At the DFT-PBEsol level, the band of the bend of SiH bonded to two Cl and Ge (the lower in wavenumber of 2 such; one mode per cell) at the reacting site after the step SiH2Cl2(g) → SiHCl2* + H* (at the two atoms of one dimer (bare Ge and bare Ge)) on clean Si(001)-2×1 (2.4 nm² cell) (remark: the product may have lower forms) shows a harmonic wavenumber of 696 cm⁻¹.
According to r²SCAN+rVV10, the band of the rock of CH3 bonded to N (the 2nd highest in wavenumber of 3 such; one mode per cell) at the reacting site after the step O-H* + Mo(NtBu)2(NMe2)2 → O-Mo(NtBu)2(NMe2)* + HNMe2 on α-cristobalite SiO₂(101) slab bearing 4.9 single silanols (≡Si-OH) per square nanometer of surface (1.6 nm² surface cell) (remark: such values missed their lab check in r2SCAN+rVV10; the product may have lower forms) has a harmonic wavenumber of 1140 cm⁻¹ and a harmonic frequency with H replaced by D of 917 cm⁻¹.
At the HSE06 at r²SCAN's lattice level, P on Si's site next to interstitial H in 4H-SiC in P63mc (4H polytype, charge 0, Cs symmetry, local vibrational mode: the 2nd highest of 5) shows a harmonic wavenumber of 1508 cm⁻¹.
At the r²SCAN+rVV10 level, the band of the skeletal bend at Hf bonded to three Cl and two O (mixed with the antisymmetric Hf-O stretch of O bonded to four Hf; antisymmetric Hf-O stretch of O bonded to three Hf; the lower in wavenumber of 2 such; one mode per cell) at the reacting site after the step HfCl4 → HfCl3* + Cl* on bare (1̄11) surface of monoclinic HfO₂ (1.3 nm² surface cell) (remark: such values missed their lab check in r2SCAN+rVV10; the product may have lower forms; less sure, as it couples to atoms that were held) shows a harmonic wavenumber of 463 cm⁻¹.